{"formula": "amorphous InGaZnO_x (In/Ga/Zn molar ratio 4/2/3)", "case": "O atom (bonded to 2 In and 1 Ga at 1.84 to 2.19 Å), pristine, quenched model 6", "xc": "HSE06 on r2SCAN geometries", "remark": "such values missed their lab check; a learned potential made the glass; the sign means little, as η is near 1", "quadrupole coupling C_Q of ¹⁷O [MHz]": 4.94}
{"formula": "low-density amorphous InGaZnO4 (5.53 g/cm³)", "case": "O atom (bonded to 1 In, 1 Ga and 1 Zn at 1.84 to 2.15 Å), pristine, quenched model 4", "xc": "DFT-r2SCAN", "remark": "such values missed their lab check; a learned potential made the glass", "quadrupole coupling C_Q of ¹⁷O [MHz]": 5.62, "field-gradient asymmetry η": 0.47}
{"formula": "the gas-phase ion-pair formation e⁻ + SnF(NH2) → Sn(NH2)⁺ + F⁻ + e⁻", "xc": "ωB97M-V//ωB97X-D3(BJ)", "remark": "not checked against measurements", "thermochemical threshold energy at 0 K [eV]": 8.48}
{"formula": "S-substitutional B in freestanding ML 1T-HfS2", "xc": "rev-vdW-DF2", "remark": "a shallow level, mostly set by the cell's size; depends on the cell's size; such values missed their lab check", "transition level above valence band (+1/0) [eV]": 0.98, "transition level below conduction band (+1/0) [eV]": 0.24, "transition level relative to the vacuum level (+1/0) [eV]": -5.54}
{"formula": "rearranged, initially bare m-HfO2(001) slab with O replaced at an areal density of 2.8 nm⁻² by 2 Cl per O", "case": "1.05 nm² slab cell", "xc": "r2SCAN+rVV10", "remark": "a rebuilt layer, which a real surface needn't reach", "highest occupied level of the slab's upper half (relative to vacuum) [eV]": -8.05, "lowest unoccupied level of the slab's upper half (relative to vacuum) [eV]": -3.46}
{"formula": "the CsCl-type RhAl(110) / 8 F atoms per nm² / CsCl-type RhAl(110) junction", "case": "listed from the bottom up, close-packed rows parallel", "xc": "RPBE", "remark": "the same calculation in r2SCAN missed its lab check; an idealized interface; the parted faces rebuild; a lower structure may exist", "work of separation (at the weakest cut) [J/m²]": 0.96}
{"formula": "amorphous Si3N4 with 4.3 NH2 and 4.3 NH per nm²", "case": "reaction [C2H3O2]* + Mo(cht)(CO)3 → [C2H3O2]Mo(cht)(CO)2* + CO (Mo(cht)(CO)3 = tricarbonyl(cycloheptatriene)molybdenum) at a full inhibitor layer of acetic acid (bound by AcOH + NH2* → C2H3O2* + NH3; 4.3 per nm²), less one molecule per cell,, 1.16 nm² cell, gas at 10 Pa", "xc": "transition-state theory on HSE06-D3(BJ)//r2SCAN+rVV10", "remark": "not checked against measurements; an unconfirmed saddle; its edge-sharing tetrahedra may be unusually reactive; one patch of a glass that a learned potential made; the slab has a lower form; with estimated vibrations", "Arrhenius activation energy of the reaction from the adsorbed state (250 °C) [eV]": 1.67, "log10 of the rate constant of the reaction from the adsorbed state in s⁻¹ (250 °C)": -3.4, "log10 of the reverse rate constant in s⁻¹ (250 °C)": 5.2, "log10 of the reaction probability per collision (250 °C)": -13.9}
{"formula": "self-localized holes in the peroxide configuration (q = +2) in an amorphous In-Ga-O network with 2 In to every 1 Ga", "case": "within a few Å of a VBM O site, initial bonds: O–In 2.02 Å, O–In 2.07 Å, O–In 2.14 Å", "xc": "HSE06 (relaxed in HSE06)", "remark": "a learned potential made the glass; not checked against measurements, and a related check on crystals missed; one site in one model", "effective correlation energy U [eV]": -1.00}
{"formula": "amorphous In2O3", "case": "O atom (bonded to 4 In; 2.92 Å from the defect) at an O vacancy holding one H (charge +1; as H on metal; the missing O was bonded to 3 In; nearest metals In at 2.1 Å, In at 2.3 Å, In at 3.1 Å, In at 3.7 Å and In at 3.9 Å)", "xc": "HSE06 on r2SCAN geometries", "remark": "such values missed their lab check; a learned potential made the glass; includes a lasting rearrangement of the glass", "quadrupole coupling C_Q of ¹⁷O [MHz]": -3.28}
{"formula": "an adlayer of OH on Ir(211)", "case": "1.09 nm² cell", "xc": "rev-vdW-DF2", "work function (12.8 per nm²) [eV]": 5.66, "mean Bader charge per adsorbate (12.8 per nm²) [e]": -0.40, "work function (14.6 per nm²) [eV]": 5.48, "mean Bader charge per adsorbate (14.6 per nm²) [e]": -0.40, "work function (16.4 per nm²) [eV]": 5.29, "mean Bader charge per adsorbate (16.4 per nm²) [e]": -0.40}
{"formula": "reaction 1/2 [CoCl2]2(g) → Co(s) + Cl2(g)", "xc": "ωB97M-V with measured sublimation enthalpies", "remark": "this method missed its lab check", "reaction enthalpy at 298 K [eV]": 1.66}
{"formula": "amorphous SiO2 with a surface OH density of 4.1 nm⁻²", "case": "Hf atom (bonded to 4 N, and to O of the surface) of intact adsorbed Hf(NEtMe)4, surface coverage 0.69 nm⁻²", "xc": "HSE06 ΔSCF on r2SCAN+rVV10 geometries", "remark": "its lab check passed, but had no case like this; one small patch, and a learned potential made the glass; the surface is metastable, as it has a lower form; its calibration, in a metal, may not carry over; at best metastable, as a reacted form is lower; less sure for a transition metal in a compound", "core-level Hf 4f7/2 binding energy (from the vacuum level of the adsorbate-free surface, calibrated to one measured line) [eV]": 20.82}